clean Co(0001) single-crystal surface, ordered monolayer of the phosphonic acid C2H7O3P (R-PO(OH)2 → RPO3H* + ½ H2, R = ethyl), packing density 4.76 molecules/nm², 1 per supercell; optB88-vdW on rev-vdW-DF2 geometries (remark: not checked against measurements; uncertain by about 0.2 μB); spin moment change Δm_s of the FM slab on coating 0.0 μB per molecule